Computed values

Pt4Rh3Ru2 (C2/m, #12); PBEsol; Debye temperature (elastic) 410.4 K
Mg2Ge2PSb3 (C2, #5); PET-OMat-S (machine-learned potential); Debye temperature (elastic) 238.3 K
Bi2Sr2O4BrCl (Pm, #6); MACE-MPA-0 (machine-learned potential); Debye temperature (elastic) 198.5 K
ordered GaP0.5Sb0.5 (Pmn21, #31); vdW-DF2; Debye temperature (elastic) 282.8 K
Al2PtRh (P4/mmm, #123); SOGGA; Debye temperature (elastic) 424.1 K
Sc2NiAl (P4/mmm); PBEsol; Debye temperature (elastic) 410.6 K
BeBaPH (P3m1, #156); rVV10+SOC; Debye temperature (elastic) 399.3 K
In3AsS3 (Cm); PBEsol; Debye temperature (elastic) 187.4 K
Mg2SiGeO6 (Cm); MACE-MPA-0 (machine-learned potential) (remark: doubtful: it relaxed to a cell whose proportions differ from the given one's by over 8%); Debye temperature (elastic) 488.0 K
Mo2Ti3C5 (C2/m, #12); PET-OMAD-S (machine-learned potential); Debye temperature (elastic) 724.2 K
Co5SrP2 (Immm, #71); r²SCAN; Debye temperature (elastic) 499.3 K
Al4AgCu3O8 (R-3m, #166); MACE-MPA-0 (machine-learned potential); Debye temperature (elastic) 565.9 K
ZnHgBe2Te4 (P3m1, #156); PBEsol; Debye temperature (elastic) 220.4 K
TaTi2Ge6 (C222, #21); r²SCAN; Debye temperature (elastic) 476.8 K
tantalum hemicarbide (Pnma, #62); PBEsol; Debye temperature (elastic) 446.5 K
Lu4YLaN6 (C2, #5); PET-MAD-S 1.6 (machine-learned potential); Debye temperature (elastic) 484.8 K